[B3LYP-D4/C-PCM with no outer waters] aqueous [Ga(C5H7NO4)(H2O)3]⁺, octahedral, singlet, ligand bound by 1 amine N and 2 carboxyl O; ligand, in any protonation state: L-glutamate: minimum Ga–O_carboxyl bond distance = 1.930 Å, length of the longest gallium–carboxyl oxygen bond = 1.962 Å, gallium–amine nitrogen bond length = 2.046 Å, d_min(Ga–OH2) = 2.034 Å, longest Ga–OH2 bond length = 2.066 Å